Simulation summary

- Mn6OF11 (Amm2, #38): PBE+U maximum spin magnetic moment on a single atom 4.690 μB
- NaMnW2O8 (P2/c, #13): PBE+U maximum spin magnetic moment on a single atom 3.880 μB
- Cs2VO3 (Cmcm, #63): PBE+U maximum spin magnetic moment on a single atom 1.070 μB
- K2LiCo3F12 (C2/m, #12): r2SCAN maximum spin magnetic moment on a single atom 3.220 μB